DFT results

ReSSe (P6$_{3}$mc) | PBE+D3(BJ) | elastic stiffness constant C$_{33}$: 65.19 GPa | elastic stiffness constant C$_{44}$: 19.68 GPa